{"formula": "trigonal HgP2", "sg": "P-3m1", "xc": "r2SCAN+rVV10", "average Hg Bader charge [e]": 0.02, "average P Bader charge [e]": -0.01}
{"formula": "triclinic Rb2CuCr4O14·2H2O", "sg": "P-1", "xc": "r2SCAN+U", "average Rb Bader charge [e]": 0.92, "average Cu Bader charge [e]": 1.38, "average Cr Bader charge [e]": 2.19, "average O Bader charge [e]": -0.91, "average H Bader charge [e]": 0.64}
{"formula": "trigonal Li3NdBi2", "sg": "P-3m1", "xc": "r2SCAN", "average Li Bader charge [e]": 0.86, "average Nd Bader charge [e]": 1.56, "average Bi Bader charge [e]": -2.07}
{"formula": "C8H10N4O2", "sg": "P-1", "xc": "r2SCAN+rVV10", "average C Bader charge [e]": 0.16, "average H Bader charge [e]": 0.08, "average O Bader charge [e]": -0.52, "average N Bader charge [e]": -0.27}
{"formula": "pyrochlore lutetium stannate", "xc": "r2SCAN", "average Lu Bader charge [e]": 2.27, "average Sn Bader charge [e]": 2.58, "average O Bader charge [e]": -1.38}
{"formula": "rhombohedral BaHf(BO3)2", "sg": "R-3c", "xc": "r2SCAN", "average Ba Bader charge [e]": 1.69, "average Hf Bader charge [e]": 2.80, "average B Bader charge [e]": 2.42, "average O Bader charge [e]": -1.55}
{"formula": "monoclinic C6H3Ag2ClO4S", "sg": "P2_1/c", "xc": "r2SCAN+rVV10", "average Ag Bader charge [e]": 0.70, "average H Bader charge [e]": 0.10, "average C Bader charge [e]": 0.09, "average O Bader charge [e]": -1.33, "average S Bader charge [e]": 3.32, "average Cl Bader charge [e]": -0.27}
{"formula": "trigonal Rb3Tl2Br9", "sg": "P-3m1", "xc": "r2SCAN+rVV10", "average Rb Bader charge [e]": 0.88, "average Tl Bader charge [e]": 1.12, "average Br Bader charge [e]": -0.54}
{"formula": "orthorhombic C2H3Cl3GaN", "sg": "Pnma", "xc": "r2SCAN+rVV10", "average Ga Bader charge [e]": 1.72, "average C Bader charge [e]": 0.56, "average N Bader charge [e]": -1.46, "average H Bader charge [e]": 0.14, "average Cl Bader charge [e]": -0.60}
{"formula": "orthorhombic ScHf2Cu4Si4", "sg": "Immm", "xc": "r2SCAN", "average Sc Bader charge [e]": 1.53, "average Hf Bader charge [e]": 1.60, "average Cu Bader charge [e]": -0.41, "average Si Bader charge [e]": -0.77}
{"formula": "monoclinic CrNi3P4", "sg": "Pm", "xc": "r2SCAN", "average Cr Bader charge [e]": 0.94, "average Ni Bader charge [e]": 0.24, "average P Bader charge [e]": -0.41}
{"formula": "rhombohedral Rh3Al4", "sg": "R-3m", "xc": "r2SCAN", "average Rh Bader charge [e]": -2.57, "average Al Bader charge [e]": 1.93}